| crystal | case | method | remark | E$_{seg}$ vs. substitutional solute in bulk RuAl (E$_{seg}$ < 0: segregation favored) [eV] |
|---|---|---|---|---|
| P→Ru substitution (P in place of Ru) at the Σ3 (112)[1$\bar{1}$0] symmetric tilt GB in CsCl-structure RuAl | on the most open Ru site of the GB, 1 solute/0.87 nm² | r2SCAN | not checked against measurements; the host has moments that may be an artifact | -0.40 |